DFT results

rev-vdW-DF2 run on atomic Si adsorbed on Si-terminated tetragonal MoSi2(112) precovered with 4.8 Si per nm², 1.24 nm² of surface per periodic cell (remark: an adsorbed state may be short-lived) finished: shortest bond from adsorbate Si to surface Si = 2.40 Å, shortest bond from adsorbate Si to surface Mo = 2.90 Å
r2SCAN+rVV10 run on adsorbed SiH2Cl2 on clean Pnma NiSi(010), with b the shortest cell edge, adsorbed without dissociation, 0.89/nm² (remark: the thin slab distorts; the surface is metastable, as it has a lower form; at best metastable, as a reacted form is lower in r2SCAN+rVV10) finished: shortest bond from adsorbate Si to surface Si = 2.38 Å, shortest bond from adsorbate Cl to surface Ni = 2.30 Å, largest change in Si-Cl bond length on adsorption = 0.294 Å, largest change in Si-H bond length on adsorption = 0.160 Å
rev-vdW-DF2 run on SiH2Cl adsorbed on Si-terminated C54-TiSi2(111) precovered with 4.4 CH3CH(CH3)O per nm², 1.36 nm² cell (remark: the surface itself rearranges; the layer has a lower arrangement that the search missed; the search may have missed a lower arrangement of the layer) finished: shortest bond from adsorbate Si to surface Si = 2.53 Å, shortest bond from adsorbate Si to surface Ti = 2.62 Å, shortest bond from adsorbate H to surface Ti = 1.92 Å, longest Si-H bond length within the adsorbate = 1.59 Å, Si-Cl bond length within the adsorbate = 2.22 Å